Computed values

LuLaS2F2 [C2/m, No. 12]; PET-MAD-S 1.6 (machine-learned potential) (remark: doubtful: the cell and its end members may not have kept one structure); energy of mixing from LaSF and LuSF in the P63/mmc structure 30.58 meV/atom